With HSE06 on r2SCAN geometries (VASP), we obtain for P replacing As at the coherent twin interface with (111) twin plane in cubic BAs in F-43m, no. 216 (a rotation twin, charge 0) (remark: not checked against measurements) a segregation energy (on the site nearest the fault plane, negative if bound) of 0.035 eV and a segregation energy (on the lowest site near the fault, negative if bound) of -0.001 eV.
With r2SCAN-D4//ωB97X-D3(BJ), we obtain for Cl atom loss from gaseous TaFCl4 to form TaFCl3 (remark: not checked against measurements) a bond dissociation energy at 0 K of 3.98 eV.
With PBEsol on r2SCAN geometries, we obtain for the recoil ejection of SiCl from the surface of H-passivated Si(111) (one H per top-layer Si) after substitution of Cl for H at 2.6 nm⁻² (kick along the outward normal to the group SiCl as a whole, which has 3 Si-Si bonds to the surface and whose Si lies 2.08 Å below the highest atom, 1.15 nm² cell at 0 K) (remark: the same calculation in r2SCAN missed its lab check on differences between elements' cohesive energies) a frozen-atom removal energy (to take neutral SiCl far away with every atom frozen) of 6.12 eV.
Calculations on a tin-for-gallium substitution next to a nitrogen-for-oxygen substitution in monoclinic ZnGaInO4 in P2/m, no. 10 (Ga and Zn ordered in rows, charge 0, on the O site with 2 Ga at 1.88 to 2.15 Å and 2 Zn at 1.97 Å, atom: Ga with 1 N at 1.88 Å and 3 O at 1.90 to 1.91 Å, 1.9 Å from the defect) with r2SCAN ΔSCF (remark: such values missed their lab check, which had only other elements) yield a core-level Ga 2p binding-energy shift (relative to the perfect crystal) of -0.29 eV, an initial-state part of the Ga 2p shift (relative to the perfect crystal) of -0.14 eV and a final-state (screening) part of the Ga 2p shift (relative to the perfect crystal) of -0.15 eV.
With r2SCAN+rVV10, we obtain for polar orthorhombic (Pca21) ZrO2 with Mg on 3.12% of the cation sites and compensating vacancies on 1.56% of the O sites ((111) film at +3% biaxial strain, one quasi-random Zr31MgO63 cell, single domain, axis 1 the long one and 3 along the polarization as counted from fluorite) (remark: the polar phase is strongly distorted) a clamped-ion piezoelectric constant e33 of 0.56 C/m², an internal-strain part of the piezoelectric constant e33 of -1.82 C/m² and a clamped-ion elastic constant C33 of 409 GPa.
With PBEsol + Kubo-Greenwood, we obtain for random substitution of scandium by aluminum in cubic AlSc in Pm-3m, no. 221 (6.1 per 100 lattice sites, or 12% of the Sc sites, atoms at rest, averaged over directions) (remark: not checked against measurements; many defects may have changed form on relaxing; a cell changed shape, which a film might not allow) a residual resistivity of 117 μΩ cm and a residual resistivity per defect concentration of 19 μΩ cm per % of sites.
Calculations on gaseous Sb(OEt) (name: ethoxoantimony) with binary-encounter-Bethe (BEB) theory on Hartree-Fock orbitals with an ωB97M-V threshold (remark: not checked against measurements) yield a total electron-impact ionization cross section at 50 eV of 10.9 Å², a total electron-impact ionization cross section at 70 eV of 11.3 Å², a total electron-impact ionization cross section at 100 eV of 10.8 Å², a total electron-impact ionization cross section at 200 eV of 8.44 Å², a total electron-impact ionization cross section at 500 eV of 4.90 Å² and a total electron-impact ionization cross section at 1000 eV of 2.95 Å².
Calculations on the etch step SF4(g) → F (on 2 Sr) + F (on 3 Sr and 1 Ti) + SF2 (on 2 O and 2 Sr) (SF4 breaking its S-F bond) on bare tetragonal SrTiO3(001), SrO-ended (1.21 nm² cell) with r2SCAN+rVV10 (remark: not checked against measurements) yield a reaction energy (from the separated reactants to the product) of -4.87 eV.
Calculations on the reaction Si-C + H2O → Si-OH + H-C of one molecule with one Si-C bond in a-SiCN:H with 39 at.% H (modeled as Si36N22C28H54) (at one 1.9 Å bond picked as typical, with the attacked Si bonded to 1 N and 3 C, and the leaving C to 1 H and 3 Si at angles of 104°, 110° and 121° to the bond) with PBE0-D3(BJ) on r2SCAN+rVV10 geometries (remark: barely checked against measurements; the glass is a bond-switching model; probably about 0.2 eV too low, to judge by coupled cluster on molecules) yield a transition-state energy (relative to the free gas and the empty glass) of 2.22 eV and an activation barrier (from the molecule's lowest state beside the bond) of 2.16 eV.
With r2SCAN+rVV10, we obtain for single Mn atom on freestanding monolayer 1H-WS2 with one W and its six coordinating S atoms removed (where it lands) (remark: this method missed its lab check) a distance from the sheet's mid-plane of 0.00 Å.
With HISS, we obtain for a Si dangling bond (backed by three Si, a centre of the Pb family) with added Cl near the interface of Si4O5N2/Si(001) (0.9 Å into the Si from interface 1) (remark: one site in one model; the site was built around H, so may be tight; a lower structure may be missing; not checked against measurements) a passivation reaction energy (negative if exothermic) exchanging atoms with Cl2 molecules (Fermi level at mid-gap of Si) of -0.98 eV and a passivation reaction energy (negative if exothermic) from HCl, releasing 1/2 H2 (Fermi level at mid-gap of Si) of 0.04 eV.
With optB88-vdW//rev-vdW-DF2, we obtain for the elementary step MoOBr2* + * → MoOBr* + Br* on Mo3Si(110) with Si termination (remark: this method puts whole depositions too far uphill) a reaction energy (each species adsorbed separately) of 0.11 eV.
With transition-state theory on rev-vdW-DF2//r2SCAN+rVV10, we obtain for the reaction O-H* + MoF6 → O-MoF5* + HF at a full inhibitor layer of bis(dimethylamino)dimethylsilane (bound by SiMe2(NMe2)2 + H* → SiC4H12N* + C2H7N; 2.1 per nm²) on amorphous SiO2 with 4.1 OH/nm² (1.45 nm² cell, gas at 10 Pa) (remark: not checked against measurements; one patch of a glass that a learned potential made; the slab has a lower form; with estimated vibrations) a log10 of the net rate per site in s⁻¹, ignoring competing reactions (250 °C) of -8.8, a log10 of the net rate per site in s⁻¹, ignoring competing reactions (400 °C) of -7.0 and a log10 of the net rate per site in s⁻¹, ignoring competing reactions (550 °C) of -5.8.
With r2SCAN+rVV10, we obtain for the reaction H* + H* → H2(g) (recombinative desorption) at an adatom and the nearest rest atom (N-H and Al-H) on H-covered AlN(0001)-2×2 with N adatoms (1.00 nm² cell) (remark: charges from the smooth valence density) a Bader charge of the reacting Al atom at the transition state of 2.35 e and a Bader charge of the reacting N atom at the transition state of -2.12 e.
With HSE06, we obtain for an O vacancy with added H near the interface of SiO2 on the polar faces of GaN (0.7 Å into the amorphous SiO2 from interface 1, the Ga face, (0001), of GaN against SiO2) (remark: one site in one model; a metastable level; includes a wider rearrangement of the stack; this method missed its lab check) a transition level above valence band of GaN (0/-1) of 2.39 eV.
With rev-vdW-DF2, we obtain for the reaction cyclo[CH(O)CHCHCHCH]* → CHCHCHCHCHO* on Ru(0001) a C-C distance in the transition state (breaking bond) of 1.91 Å, a magnitude of the transition state's imaginary frequency (rigid slab) of 352 cm-1, a net Bader charge on the adsorbate in the transition state of -0.88 e and a zero-point correction to the forward barrier of -0.08 eV.
With HSE06 ΔSCF on r2SCAN+rVV10 geometries, we obtain for a C atom (bonded to 2 O and C) of intact adsorbed EtCOOH on monoclinic HfO2(-111) hydroxylated to 2.3 bridged and 2.3 terminal OH groups/nm² (coverage 0.76 per nm²) (remark: its lab check passed, but had no case like this; at best metastable, as a reacted form is lower; less sure, as electrons probably drifted into a level that the hole pulls down) a core-level C 1s binding energy (from the vacuum level of the adsorbate-free surface, calibrated to one measured line) of 294.51 eV.
Calculations on a full inhibitor layer of trimethylamine (bound by NMe3 → C3H8N* + ½ H2) on bare TiN(100) (1.78 nm² cell, 2.8 molecules per nm²) with r2SCAN+rVV10 (remark: its electronic state is in doubt; this layer may not form) yield a mean length of the C-Ti bonds to the surface of 2.23 Å, a mean length of the N-Ti bonds to the surface of 2.36 Å, a mean Bader charge of a molecule's largest adsorbed fragment of -0.55 e and a change in the cell's dipole moment from the uninhibited surface (positive if its positive end points outward) of 0.14 e Å.
Calculations on the aqueous cleavage of the Si-H bond of Si(OH)-H on an edge of a ten-atom cage cut from silicon and capped with H, as on a (100) face (a cluster model of silicon) by F⁻ (3 further explicit waters, etchant at 1 mol/L, associative path) with r2SCAN-D4/SMD//B3LYP-D4 (remark: this method missed its lab check) yield a Gibbs energy of the reactant complex relative to the separated reactants (25 °C) of 10.9 kJ/mol, a Gibbs energy of the intermediate relative to the separated reactants (adduct, 25 °C) of 22.1 kJ/mol, a Gibbs energy of the second transition state relative to the separated reactants (Si-H breaks and 2 H transfers, 25 °C) of 66.7 kJ/mol and a Gibbs energy of the product complex relative to the separated reactants (25 °C) of -54.9 kJ/mol.
With PBEsol, we obtain for AlN (wurtzite), Zn content 16.7% and Hf content 16.7% of cation sites ((0001) film at -3% biaxial strain, one quasi-random Al32Zn8Hf8N48 cell, single domain) (remark: not checked against measurements) a piezoelectric constant e33 of 1.45 C/m², a piezoelectric constant e31 of -0.78 C/m², a piezoelectric constant e15 of -0.56 C/m² and a piezoelectric constant e31,f of a clamped film of -1.36 C/m².
Calculations on perovskite SrZrO3 with 2 Ca for Sr in 8 formula units (one quasi-random cell, stress-free, space group P21/m, pseudocubic axes a ≤ b ≤ c) with PBEsol on r2SCAN+rVV10 geometries (remark: this method missed its lab check) yield an optical permittivity along a of 4.65, an optical permittivity along b of 4.67 and an optical permittivity along c of 4.71.
Calculations on an inhibitor layer of aniline (bound by aniline → C6H6N* + ½ H2) on bare WC(0001), ending in W (0.88 nm² cell, 1.1 molecules per nm²) with r2SCAN+rVV10 (remark: another form of the layer is likelier) yield a fraction of the surface covered by the molecules' van der Waals spheres of 0.44, a diameter of the widest opening of 4.6 Å and a mean height of the molecules' top atoms above the surface of 2.9 Å.
With vdW-DF2, we obtain for H2O adsorbed on bare W(110) (coverage 0.88 per nm², intact) a shortest bond from adsorbate O to surface W of 2.39 Å.
With r2SCAN, we obtain for an O atom (bonded to 3 Hf at 2.12 to 2.42 Å and 1 Ti at 2.14 Å; 2.5 Å from the defect's centre; 2.2 Å into the amorphous HfO2 from the electrode's outer plane) at an O vacancy (4.3 Å into the amorphous HfO2 from the electrode's outer plane) in a stack of TiN(001)–amorphous HfO2–TiN(001) junction (remark: one small model of the interface; the stack has a lower, rebuilt form) a Bader charge of O (ground state) of -1.37 e and a gain of electrons on the atom with a core hole (in the bands within about 1 eV of the Fermi level) of 0.00.
Calculations on the initial uptake of tetrakis(dimethylamido)molybdenum after the inhibitor aniline (100 Pa; a full layer wherever it stays) on bare (100) face of TiN vs. amorphous SiO2 with 4.1 OH per nm² (precursor at 10 Pa) with transition-state theory on optB88-vdW//r2SCAN+rVV10 (no better than guessing on published processes) (remark: r2SCAN+rVV10 missed its lab check on sticking probabilities; first steps on ideal surfaces, not a film's selectivity; one patch of a glass that a learned potential made; the slab has a lower form; this approach missed its lab check on selectivity; uptake on SiO2 may be too high; uptake on TiN(100) is rough) yield a log10 of the uptake rate on TiN(100) over that on SiO2 (150 °C) of -52.1, a log10 of the uptake rate on TiN(100) over that on SiO2 (250 °C) of -44.2 and a log10 of the uptake rate on TiN(100) over that on SiO2 (350 °C) of -38.8.
With r2SCAN+rVV10 with HSE06 band edges, we obtain for a rhodium-for-germanium substitution in α-GeTe (in the growth that favours it most, with chemical potentials relative to the elements of -1.58 eV for Rh and -0.08 eV for Ge) (remark: a lower state may be missing; not checked against measurements) a formation energy with Fermi level at valence band top (charge 0) of 1.90 eV.
With r2SCAN-D4/SMD//B3LYP-D4, we obtain for HCl-induced splitting of GeF3-OGe(OH)3 (GeO2 model cluster) at its Ge–O bond under aqueous conditions (3 further explicit waters, etchant at 1 mol/L, its parts already together, associative path) (remark: this method missed its lab check) a Gibbs energy barrier at 25 °C (largest rise from the reactants or any minimum reached first) of 22.0 kJ/mol and a log10 of the Eyring rate per bond in s⁻¹ (25 °C, 1 mol/L of preassociated etchant) of 8.9.
Calculations on the surface reaction SiI2N(C(CH3)(NCH(CH3)2))(CH(CH3)2)(ads) → iPr-amd(ads) + SiI2(ads) on the Co/Si termination of CoSi(100) (iPr-amd: N,N'-diisopropylacetamidinate) with rev-vdW-DF2 (remark: the barrier may be too low, as DFT didn't follow the whole path) yield a N-Si distance in the transition state (breaking bond) of 3.03 Å, a magnitude of the transition state's imaginary frequency (rigid slab) of 30 cm-1, a net Bader charge on the adsorbate in the transition state of -0.62 e and a zero-point correction to the forward barrier of -0.03 eV.
With optB88-vdW//rev-vdW-DF2, we obtain for adsorbed Al(CH3)I on the Al-terminated γ-TiAl(110) surface (remark: the same calculation in rev-vdW-DF2 missed its lab check) a formation energy (against Al(s), CH4(g), HI(g) and H2(g)) of -1.88 eV.
Calculations on an O atom (of a hydroxyl; neighbours Zn at 2.02 Å (which has 4 O), Ga at 2.14 Å (6 O), In at 2.28 Å (5 O); H at 0.972 Å; 0.97 Å from the defect) at interstitial H (charge +1; as a hydroxyl; nearest metals Zn at 2.4 Å, Zn at 2.5 Å, Ga at 2.6 Å, Zn at 2.7 Å and In at 2.7 Å) in amorphous oxide with a metal composition of In:Ga:Zn = 1:3:2 with HSE06 on r2SCAN geometries (remark: such values missed their lab check; a learned potential made the glass) yield a quadrupole coupling C_Q of ¹⁷O of -6.31 MHz and a field-gradient asymmetry η of 0.42.
Calculations on gaseous CoO⁻ (quintet, anion of: cobalt monoxide) with ωB97X-D3(BJ) (remark: a ground state's spin is unsure) yield a zero-point energy of 0.053 eV and a harmonic wavenumber of 848 cm-1.
Calculations on the gas-phase ion-pair formation e⁻ + LaCl2(OMe) → LaCl2⁺ + OCH3⁻ + e⁻ with CCSD(T)//ωB97X-D3(BJ) (remark: not checked against measurements) yield a thermochemical threshold energy at 0 K of 9.47 eV.